Compound  Symmetry  System  Functional  Calculated band gap [eV]
BaSrScBiO6  R3, No. 146  -  r²SCAN  2.68
Co3Al  Fm-3m, No. 225  -  PBEsol+SOC  0.00
Hf2TiSnZn2N2  Amm2, No. 38  -  optB86b-vdW  0.00
Ta2WMn  P4/mmm, No. 123  -  PBEsol+DMFT  0.00
Nb2CrMn  Fm-3m  (110) surface, 6.5 Å film  GGA-PBEsol  0.00
CsCl-type YbIr(110) surface  -  11.6 Å thick film  GGA-PBEsol  0.00
CdZnO2(010) surface  Pna21, No. 33  3.4 Å thick film  r²SCAN+D3(BJ)-ATM  2.23
AuAg4In(010) surface  Cmmm, No. 65  12.5 Å thick film  HSE  0.00